* Cs2NaBi (Cmcm, orthorhombic): r2SCAN+rVV10 mean electron effective mass 0.17 m_e